DFT results

amorphous SiO2 with 4.1 OH/nm², reaction Ru(tmm)(CO)3 → Ru(tmm)(CO)2* + CO (Ru(tmm)(CO)3 = tricarbonyl(trimethylenemethane)ruthenium) at a full inhibitor layer of butyltrihydroxysilane (bound by Si(nBu)(OH)3 + H* → SiC4H11O2* + H2O; 2.8 per nm²), less one molecule per cell,, cell footprint 1.45 nm²
functional: rev-vdW-DF2//r2SCAN+rVV10
remark: not checked against measurements; one patch of a glass that a learned potential made; the slab has a lower form
transition-state energy relative to the separated reactants: 1.28 eV
activation barrier relative to the adsorbed state: 1.83 eV
transition-state energy difference between the inhibited and uninhibited surfaces (inhibited − uninhibited, each at its best site): 0.19 eV
ΔE_rxn (separated reactants → adsorbed products): 1.20 eV
ΔEr for non-interacting reactants going to non-interacting products: 1.34 eV

amorphous Si3N4 with 4.3 NH2 and 4.3 NH per nm², reaction [C6H5S]* + Ru(tmm)(CO)3 → [C6H5S]Ru(tmm)(CO)2* + CO (Ru(tmm)(CO)3 = tricarbonyl(trimethylenemethane)ruthenium) at a full inhibitor layer of benzenethiol (bound by PhSH + NH2* → C6H5S* + NH3; 3.4 per nm²), 1.16 nm² cell
functional: r2SCAN+rVV10
remark: not checked against measurements; a higher saddle may lie on the way; an unconfirmed saddle; its edge-sharing tetrahedra may be unusually reactive; one patch of a glass that a learned potential made; the slab has a lower form
transition-state energy relative to the separated reactants: 2.62 eV
activation barrier relative to the adsorbed state: 3.12 eV

amorphous Al2O3 with 7.2 OH/nm², reaction O-H* + AlMe3 → O-AlMe2* + CH4 (AlMe3 = trimethylaluminium) at a full inhibitor layer of acetic acid (bound by AcOH + OH* → C2H3O2* + H2O; 5.4 per nm²), cell footprint 1.11 nm²
functional: optB88-vdW//r2SCAN+rVV10
remark: not checked against measurements; from a constrained structure, not a true saddle; one patch of a glass that a learned potential made; the reference layer relaxed to a lower form; the slab has a lower form
transition-state energy relative to the separated reactants: -0.02 eV
activation barrier relative to the adsorbed state: 1.28 eV
transition-state energy difference between the inhibited and uninhibited surfaces (inhibited − uninhibited, each at its best site): 1.46 eV

bare Ru(0001), reaction [C6H17N2Si]* + Hf(OtBu)4 → OtBu* + [C6H17N2Si]Hf(OtBu)3* (Hf(OtBu)4 = tetrakis(tert-butoxo)hafnium) at a full inhibitor layer of bis(dimethylamino)dimethylsilane (bound by SiMe2(NMe2)2 → SiC6H17N2* + ½ H2; 1.9 per nm²), less one molecule per cell,, 1.57 nm² cell
functional: r2SCAN+rVV10
remark: not checked against measurements; from a constrained structure, not a true saddle
transition-state energy relative to the separated reactants: 1.66 eV
activation barrier relative to the adsorbed state: 3.09 eV